TiMoC₂ in #160
functional: HSE03
lowest optical phonon at the zone centre (negative if imaginary): 228.5 cm⁻¹

W₃Te₅O in #8
functional: rVV10
remark: doubtful
mean electron effective mass: 0.74 m_e

Cs₂AuGaH₆ in #8
functional: HSE06
remark: doubtful: it relaxed to a cell whose proportions differ from the given one's by over 8%
volume: 21.7 Å³/atom

TiIrCuAl₆ in #99
functional: PBEsol
volume: 17.2 Å³/atom

Hf₂Co in #140
functional: LDA
remark: doubtful: it includes the strain energy of another functional's geometry
formation energy: -0.33 eV/atom

Al₂Te₃ (dialuminum tritelluride) in #166
functional: r2SCAN+rVV10
lowest optical phonon at the zone centre (negative if imaginary): -79.00 cm⁻¹

PbCdSSe in #160
functional: HSE03
calculated band gap: 1.09 eV

ZrS2 in P63mc, +3% uniaxial strain along [11-20], other dimensions held
functional: HSE06+D3
mean distance to the nearest neighbour: 2.552 Å
shortest distance from Zr to its first shell of neighbours: 2.552 Å
longest distance from Zr to its first shell of neighbours: 2.576 Å

CrPbS₂ in #166
functional: MACE-MPA-0 (machine-learned potential)
formation energy: -0.50 eV/atom

CrAu₅ in #12
functional: PET-OMat-S (machine-learned potential)
remark: not the ground state
volume: 17.4 Å³/atom

Ba₂Ni₃S₅ in #65
functional: HSE06
calculated band gap: 0.00 eV

CaAgSn in #5
functional: BLYP
density of states within about 0.4 eV of the Fermi level: 0.335 states/eV per atom

HfZr2TiO8 in P-42m
functional: RS-DDH
calculated smallest direct gap: 5.428 eV

YTiAg₄ in #65
functional: optB88-vdW
remark: doubtful: it includes the strain energy of another functional's geometry
formation energy: -0.13 eV/atom

Ti₂Ni₃Al in #123
functional: HISS
density of states within about 0.2 eV of the Fermi level: 0.510 states/eV per atom

Co₂CrTe₄ in #111
functional: r2SCAN+rVV10
remark: not the ground state
calculated band gap: 0.00 eV